First-principles data

ordered Si0.5Ge0.5 (space group P1), Al_Si center (site 6 of 6), site fraction 1/24
functional: PBE
remark: doubtful
ΔE_sub: 0.31 eV